Calculated properties

Ge dangling bond (backed by two Ge and one Si) with added H near the interface of SiO2 on relaxed Si0.25Ge0.75(001), 0.5 Å from interface 2 on the Si₀.₂₅Ge₀.₇₅ side | HSE (remark: one site in one model; a lower structure may be missing; this method missed its lab check) | binding energy (positive if bound) relative to interstitial H 8.6 Å into the Si0.25Ge0.75 (Fermi level at the VBM of Si0.25Ge0.75): 2.06 eV | binding energy (positive if bound) relative to interstitial H 8.6 Å into the Si0.25Ge0.75 (Fermi level at mid-gap of Si0.25Ge0.75): 2.26 eV | binding energy (positive if bound) relative to interstitial H 8.6 Å into the Si0.25Ge0.75 (Fermi level at the CBM of Si0.25Ge0.75): 1.43 eV